Relaxed structures from a DFT study of S on P's site at the P core of the 90° Shockley partial in InP (F-43m)

They can include metastable forms and reference structures, such as a clean host or a free molecule. Learned potentials proposed many of the starting structures, and made any amorphous part.

The defect in the dipole's cell (In288P287S, net moment 1 μB), relaxed in r2SCAN:
576
Lattice="20.4103 -20.5032 0.021 22.9027 20.5032 -0.0398 0 0 16.707" pbc="T T T"
P 11.412 -10.692 0.01
P 21.138 -7.266 0.006
P 28.301 -7.264 0.016
In 8.954 -6.381 0.008
In 23.548 -6.399 0.007
In 30.7 -6.432 0.034
P 30.77 -3.884 0.049
P 8.856 -3.821 0.009
P 23.685 -3.843 0.011
In 18.93 -2.997 0.003
In 26.091 -2.96 0.003
P 19.35 -0.461 -0.001
P 3.554 -0.441 0.047
P 26.493 -0.423 0
In 8.182 0.42 0.04
In 21.761 0.438 -0.011
P 36.87 2.938 -0.022
P 22.066 2.986 0
P 29.322 2.956 0.011
In 17.376 3.895 -0.002
In 24.488 3.858 0.002
P 31.872 6.311 0.017
P 17.44 6.436 0.003
P 24.597 6.417 -0.001
In 34.289 7.22 -0.026
In 19.833 7.279 -0.004
In 27.018 7.266 0.005
P 12.645 9.801 -0.017
P 19.843 9.83 -0.006
P 27.052 9.828 -0.01
In 15.041 10.634 0.02
In 22.238 10.692 -0.016
In 29.475 10.673 -0.005
P 29.443 13.239 -0.026
In 17.394 14.027 -0.02
In 31.809 3.711 0.076
P 15.007 13.18 0.061
In 14.55 0.598 0.19
In 33.161 -3.104 0.259
P 33.871 -0.635 0.842
In 12.032 0.602 1.487
P 35.95 -0.634 1.705
P 12.75 -3.731 1.933
In 12.672 -6.315 2.028
In 40.881 0.45 2.018
P 11.421 3.045 2.017
In 6.751 3.901 2.031
In 9.061 7.288 2.033
P 20.852 16.638 2.036
In 23.236 17.508 2.034
P 22.875 20.057 2.032
P 17.628 -17.507 2.068
In 20.035 -16.647 2.081
P 19.913 -14.093 2.085
P 27.081 -14.059 2.069
In 15.02 -13.277 2.087
In 22.317 -13.238 2.088
P 15.033 -10.695 2.087
P 22.286 -10.683 2.089
P 29.447 -10.678 2.082
In 31.859 -9.899 2.092
In 10.213 -9.781 2.103
In 17.46 -9.832 2.092
In 24.685 -9.817 2.093
P 31.847 -7.367 2.1
P 17.516 -7.265 2.1
P 24.72 -7.265 2.095
P 10.232 -7.19 2.094
In 19.944 -6.412 2.097
In 27.121 -6.412 2.098
P 20.091 -3.852 2.108
P 27.216 -3.859 2.096
P 5.227 -3.821 2.094
In 36.508 -3.136 2.066
In 22.517 -2.974 2.098
In 29.613 -3.022 2.117
In 7.648 -2.927 2.134
In 15.275 -2.946 2.063
P 29.952 -0.479 2.053
P 15.877 -0.45 2.122
P 22.884 -0.429 2.101
In 4.784 0.434 2.122
In 18.263 0.426 2.109
In 25.309 0.459 2.07
P 4.392 2.978 2.065
P 18.501 2.978 2.087
P 25.681 3.001 2.097
In 35.522 3.711 2.054
In 28.139 3.836 2.104
In 13.784 3.95 2.055
In 20.898 3.851 2.093
P 35.498 6.31 2.055
P 21.004 6.407 2.087
P 28.23 6.403 2.095
P 13.838 6.48 2.083
In 30.673 7.217 2.107
In 16.247 7.262 2.09
In 23.405 7.278 2.087
P 16.248 9.804 2.1
P 23.437 9.838 2.076
P 30.705 9.806 2.081
In 18.639 10.659 2.084
In 25.847 10.698 2.076
P 18.593 13.208 2.073
P 25.814 13.26 2.06
In 20.977 14.083 2.061
In 28.23 14.12 2.065
In 34.229 -6.55 2.202
P 7.243 -0.385 2.249
P 33.012 2.86 2.214
P 34.172 -4.019 2.368
In 32.287 0.391 2.586
P 12.322 -0.432 3.876
In 37.106 0.426 3.916
P 39.591 -0.436 4.022
P 13.861 -7.191 4.15
In 11.636 -2.904 4.091
In 1.151 0.437 4.143
In 28.81 0.423 4.11
P 14.92 2.977 4.127
P 36.852 2.967 4.112
P 7.878 3.105 4.142
In 39.289 3.835 4.108
In 10.264 3.952 4.117
P 10.255 6.487 4.124
In 34.302 7.228 4.149
P 22.181 13.232 4.149
P 29.51 13.308 4.147
In 24.581 14.091 4.147
P 24.448 16.647 4.128
In 19.648 17.526 4.106
P 21.23 -17.518 4.17
In 23.626 -16.655 4.177
P 16.276 -14.107 4.168
P 23.506 -14.104 4.177
In 18.695 -13.249 4.172
In 25.898 -13.246 4.174
P 11.419 -10.686 4.185
P 18.677 -10.689 4.175
P 25.853 -10.697 4.179
In 28.25 -9.867 4.175
In 13.832 -9.778 4.167
In 21.09 -9.832 4.178
P 21.141 -7.274 4.181
P 28.247 -7.33 4.185
In 30.661 -6.593 4.192
In 16.312 -6.375 4.184
In 23.547 -6.403 4.182
In 9.031 -6.254 4.186
P 30.629 -4.074 4.18
P 37.717 -3.907 4.159
P 16.427 -3.808 4.196
P 23.682 -3.848 4.186
P 9.065 -3.643 4.192
In 3.947 -2.996 4.174
In 18.896 -2.976 4.191
In 26.087 -2.981 4.183
P 3.558 -0.45 4.171
P 19.323 -0.44 4.248
P 26.417 -0.434 4.181
In 14.719 0.411 4.207
In 21.752 0.44 4.214
P 29.34 2.95 4.206
P 22.07 2.989 4.185
In 17.314 3.829 4.168
In 24.489 3.867 4.182
P 31.874 6.343 4.223
P 17.41 6.383 4.176
P 24.607 6.428 4.177
In 19.806 7.246 4.175
In 12.653 7.293 4.173
In 27.028 7.289 4.176
P 12.642 9.827 4.179
P 19.832 9.801 4.168
P 27.076 9.857 4.164
In 15.056 10.603 4.199
In 22.226 10.674 4.165
In 29.502 10.723 4.16
P 15.04 13.136 4.235
In 17.401 14.042 4.164
In 31.84 3.759 4.298
In 32.923 -3.136 4.436
In 8.352 0.593 4.37
P 32.24 -0.649 5.075
In 10.864 0.597 5.671
P 30.197 -0.624 6
P 36.181 -0.505 6.053
In 40.829 0.433 6.123
P 17.603 -17.518 6.242
In 36.522 -3.053 6.228
P 11.427 3.046 6.181
In 35.641 3.84 6.245
In 13.818 3.87 6.226
P 13.831 6.42 6.247
P 35.558 6.402 6.236
In 9.064 7.285 6.226
P 18.602 13.194 6.242
P 25.805 13.244 6.237
In 20.978 14.093 6.232
In 28.22 14.098 6.231
P 20.848 16.651 6.198
In 23.232 17.522 6.211
P 22.864 20.073 6.18
In 20.018 -16.661 6.256
P 19.903 -14.104 6.264
P 27.082 -14.063 6.276
In 15.072 -13.227 6.258
In 22.309 -13.248 6.267
P 15.055 -10.659 6.251
P 22.279 -10.691 6.269
P 29.45 -10.675 6.268
In 31.855 -9.874 6.294
In 10.217 -9.776 6.272
In 17.481 -9.818 6.263
In 24.677 -9.825 6.265
P 17.532 -7.257 6.259
P 24.711 -7.272 6.273
P 31.847 -7.337 6.304
P 10.233 -7.187 6.273
In 34.245 -6.549 6.332
In 19.958 -6.406 6.269
In 27.115 -6.441 6.276
In 12.672 -6.313 6.262
P 20.107 -3.85 6.269
P 27.194 -3.889 6.281
P 5.207 -3.849 6.255
P 12.742 -3.725 6.271
In 29.59 -3.116 6.254
In 22.533 -2.977 6.279
In 7.62 -2.94 6.259
In 15.249 -2.926 6.309
P 7.019 -0.442 6.315
P 22.933 -0.436 6.29
In 4.64 0.434 6.288
In 18.119 0.431 6.331
In 25.343 0.463 6.294
P 4.383 2.987 6.252
P 18.476 2.974 6.266
P 25.679 3.008 6.276
In 20.885 3.842 6.27
In 6.754 3.894 6.259
In 28.123 3.857 6.264
P 20.996 6.401 6.266
P 28.226 6.418 6.268
In 16.234 7.234 6.266
In 23.401 7.27 6.264
In 30.659 7.264 6.285
P 16.251 9.776 6.28
P 23.433 9.83 6.256
P 30.7 9.839 6.257
In 18.639 10.645 6.255
In 25.844 10.683 6.253
P 34.212 -4.011 6.407
P 15.651 -0.385 6.428
P 33.224 2.935 6.382
In 33.893 0.455 6.673
P 10.575 -0.447 8.051
In 37.378 0.396 8.116
P 21.218 -17.521 8.349
In 25.892 -13.196 8.35
In 13.845 -9.807 8.348
P 13.898 -7.234 8.327
P 37.716 -3.938 8.302
In 11.275 -2.925 8.264
P 39.767 -0.456 8.256
P 26.641 -0.429 8.298
In 1.112 0.429 8.345
In 29.124 0.436 8.268
P 36.882 2.929 8.311
P 7.93 2.987 8.325
P 29.389 2.98 8.324
P 14.986 3.109 8.343
In 39.292 3.847 8.306
In 10.287 3.907 8.281
P 10.251 6.449 8.308
In 34.309 7.244 8.33
In 12.651 7.262 8.335
P 27.053 9.825 8.346
In 22.235 10.696 8.342
P 29.442 13.243 8.33
P 22.184 13.254 8.328
In 17.402 14.02 8.325
In 24.588 14.106 8.325
P 24.459 16.663 8.304
In 19.655 17.492 8.293
In 23.612 -16.654 8.358
P 16.282 -14.095 8.35
P 23.51 -14.096 8.356
In 18.7 -13.239 8.356
P 11.419 -10.673 8.366
P 18.679 -10.677 8.356
P 25.874 -10.649 8.355
In 21.094 -9.821 8.359
In 28.277 -9.808 8.353
P 21.145 -7.261 8.362
P 28.307 -7.256 8.367
In 8.954 -6.379 8.364
In 16.34 -6.402 8.354
In 23.556 -6.394 8.366
In 30.71 -6.426 8.385
P 30.785 -3.862 8.374
P 8.856 -3.819 8.366
P 16.489 -3.846 8.354
P 23.706 -3.834 8.369
In 3.967 -2.983 8.351
In 18.94 -2.991 8.368
In 26.12 -2.96 8.374
P 19.366 -0.455 8.367
P 3.547 -0.441 8.407
In 8.182 0.419 8.395
In 21.784 0.437 8.376
P 22.068 2.988 8.361
In 31.868 3.79 8.415
In 17.372 3.899 8.356
In 24.489 3.861 8.366
P 17.436 6.439 8.361
P 24.598 6.418 8.357
P 31.882 6.367 8.365
In 19.828 7.284 8.354
In 27.021 7.261 8.363
P 12.642 9.801 8.352
P 19.84 9.834 8.353
In 15.051 10.598 8.365
In 29.473 10.677 8.352
P 15.029 13.135 8.389
In 14.547 0.601 8.546
In 33.204 -3.127 8.552
P 33.997 -0.663 9.028
In 12.027 0.603 9.846
P 36.011 -0.64 10.012
P 12.75 -3.729 10.287
P 17.62 -17.511 10.429
In 20.028 -16.649 10.44
P 19.912 -14.095 10.442
P 27.082 -14.054 10.425
In 15.029 -13.274 10.441
In 22.317 -13.236 10.444
P 15.04 -10.692 10.441
P 22.292 -10.679 10.444
P 29.444 -10.668 10.44
In 17.467 -9.828 10.447
In 24.692 -9.808 10.448
P 10.233 -7.189 10.45
In 12.673 -6.313 10.383
In 36.542 -3.143 10.401
In 15.275 -2.945 10.418
P 22.99 -0.426 10.45
In 25.463 0.435 10.431
In 40.839 0.441 10.387
P 4.392 2.98 10.421
P 11.419 3.047 10.372
P 18.5 2.983 10.444
P 25.71 2.991 10.439
In 35.545 3.709 10.399
In 6.752 3.905 10.386
In 20.898 3.857 10.449
In 13.782 3.952 10.411
P 35.51 6.31 10.404
P 21.001 6.413 10.443
P 28.244 6.38 10.44
P 13.838 6.481 10.441
In 9.061 7.296 10.389
In 23.404 7.281 10.444
P 23.436 9.841 10.433
P 30.706 9.812 10.438
In 18.634 10.666 10.441
In 25.847 10.697 10.432
P 18.585 13.217 10.434
P 25.812 13.259 10.417
In 20.97 14.09 10.418
In 28.229 14.119 10.422
P 20.839 16.645 10.395
In 23.224 17.512 10.392
P 22.846 20.06 10.39
In 31.849 -9.873 10.455
In 10.216 -9.779 10.462
P 17.526 -7.259 10.456
P 24.736 -7.254 10.451
P 31.835 -7.336 10.472
In 34.249 -6.61 10.519
In 19.956 -6.405 10.455
In 27.136 -6.394 10.453
P 5.224 -3.821 10.451
P 20.118 -3.843 10.464
P 27.261 -3.839 10.46
In 22.551 -2.965 10.463
In 29.668 -3.003 10.472
In 7.646 -2.927 10.489
P 30.051 -0.456 10.456
P 15.875 -0.448 10.477
In 4.78 0.435 10.479
In 18.261 0.432 10.465
P 33.03 2.906 10.539
In 28.168 3.805 10.454
In 30.677 7.227 10.47
In 16.246 7.264 10.451
P 16.245 9.806 10.465
P 34.231 -4.094 10.621
P 7.24 -0.384 10.604
In 32.419 0.418 10.673
P 12.319 -0.433 12.233
In 37 0.375 12.339
In 11.634 -2.906 12.445
P 39.537 -0.438 12.394
P 21.23 -17.516 12.526
In 23.626 -16.649 12.531
P 16.267 -14.122 12.524
P 23.512 -14.096 12.531
In 18.687 -13.255 12.528
In 25.904 -13.229 12.529
P 11.422 -10.696 12.54
P 18.679 -10.692 12.53
P 25.869 -10.676 12.534
In 13.833 -9.782 12.521
In 21.094 -9.829 12.533
In 28.264 -9.828 12.533
P 21.155 -7.27 12.536
P 28.277 -7.283 12.544
P 13.863 -7.194 12.503
In 16.314 -6.375 12.537
In 23.564 -6.391 12.541
In 9.03 -6.256 12.541
P 37.696 -3.894 12.533
P 16.432 -3.808 12.547
P 23.727 -3.837 12.544
P 9.064 -3.645 12.546
In 3.94 -2.994 12.529
In 18.903 -2.974 12.538
P 3.546 -0.449 12.524
In 1.134 0.436 12.499
In 21.784 0.435 12.538
P 36.826 2.935 12.475
P 14.92 2.979 12.48
P 22.082 2.987 12.528
P 7.88 3.107 12.496
In 17.313 3.835 12.524
In 39.263 3.815 12.47
In 24.506 3.855 12.528
In 10.265 3.957 12.472
P 17.408 6.39 12.537
P 24.614 6.419 12.523
P 10.256 6.492 12.477
In 34.309 7.215 12.505
In 12.653 7.303 12.527
In 19.805 7.253 12.53
In 27.036 7.275 12.521
P 12.641 9.838 12.531
P 19.828 9.807 12.525
P 27.079 9.846 12.513
In 22.223 10.679 12.52
In 29.503 10.719 12.519
P 22.175 13.237 12.506
P 29.51 13.304 12.503
In 17.387 14.056 12.524
In 24.576 14.093 12.502
P 24.44 16.649 12.484
In 19.631 17.534 12.468
In 30.674 -6.472 12.562
P 30.681 -3.932 12.59
In 26.144 -2.959 12.567
P 19.344 -0.438 12.587
P 26.58 -0.426 12.557
In 14.716 0.413 12.561
P 29.352 2.952 12.57
In 31.826 3.75 12.644
P 31.882 6.335 12.574
In 15.053 10.618 12.563
P 15.025 13.152 12.603
In 33.061 -3.178 12.674
S 33.381 -0.696 12.674
In 29.055 0.387 12.686
In 8.353 0.595 12.722
In 10.867 0.599 14.028
P 36.13 -0.484 14.547
In 40.798 0.424 14.485
P 11.429 3.048 14.534
P 22.844 20.074 14.536
P 17.594 -17.522 14.6
In 20.01 -16.662 14.609
P 19.903 -14.103 14.618
P 27.085 -14.057 14.628
In 15.047 -13.254 14.611
In 22.31 -13.243 14.62
P 15.045 -10.68 14.604
P 22.288 -10.683 14.623
P 29.453 -10.665 14.62
In 10.216 -9.785 14.625
In 17.471 -9.829 14.614
In 24.688 -9.806 14.619
In 31.854 -9.85 14.639
P 17.529 -7.266 14.61
P 24.738 -7.251 14.63
P 10.232 -7.194 14.625
In 19.955 -6.411 14.618
In 27.142 -6.388 14.637
In 12.671 -6.317 14.615
P 20.107 -3.854 14.615
P 5.208 -3.849 14.606
P 12.741 -3.728 14.623
In 22.535 -2.98 14.62
In 36.515 -3.014 14.616
In 7.62 -2.941 14.612
P 22.935 -0.439 14.622
In 4.642 0.436 14.635
In 25.355 0.448 14.611
P 4.386 2.989 14.603
P 18.481 2.973 14.614
P 25.685 2.999 14.624
In 20.891 3.839 14.612
In 35.59 3.77 14.606
In 6.756 3.899 14.611
In 13.82 3.872 14.579
In 28.129 3.857 14.635
P 35.535 6.35 14.594
P 13.833 6.422 14.596
P 21 6.399 14.614
P 28.227 6.418 14.621
In 16.232 7.248 14.625
In 30.665 7.243 14.645
In 9.066 7.295 14.578
In 23.406 7.266 14.61
P 16.244 9.793 14.646
P 23.434 9.826 14.604
P 30.702 9.823 14.612
In 18.636 10.653 14.612
In 25.846 10.68 14.6
P 18.592 13.202 14.6
P 25.805 13.241 14.586
In 20.969 14.098 14.589
In 28.22 14.097 14.584
P 20.833 16.656 14.56
In 23.219 17.524 14.567
P 31.844 -7.312 14.652
In 34.234 -6.498 14.701
P 27.283 -3.838 14.655
In 15.248 -2.927 14.658
In 29.664 -2.89 14.685
P 30.376 -0.455 14.702
P 7.021 -0.442 14.665
In 18.121 0.429 14.667
P 33.154 2.859 14.724
P 34.192 -3.955 14.791
P 15.653 -0.386 14.775
In 33.656 0.339 15.008
P 10.572 -0.448 16.403
In 37.363 0.409 16.535
In 11.276 -2.926 16.615
P 39.753 -0.453 16.636
In 28.949 0.401 16.59
In 10.289 3.908 16.634
P 21.22 -17.521 16.697
In 23.614 -16.654 16.708
P 16.276 -14.094 16.705
P 23.51 -14.097 16.708
In 18.695 -13.241 16.707
In 25.892 -13.197 16.702
P 18.674 -10.68 16.708
P 25.873 -10.651 16.708
In 13.836 -9.819 16.698
In 21.089 -9.825 16.709
In 28.275 -9.811 16.706
P 13.892 -7.244 16.679
In 16.333 -6.409 16.704
P 16.481 -3.852 16.703
P 37.7 -3.933 16.681
In 3.969 -2.983 16.701
In 1.121 0.429 16.687
P 7.932 2.988 16.676
P 14.989 3.108 16.694
In 39.281 3.851 16.661
P 10.253 6.45 16.658
In 12.654 7.262 16.682
P 22.186 13.25 16.676
In 24.589 14.103 16.673
P 24.462 16.661 16.651
In 19.64 17.495 16.661
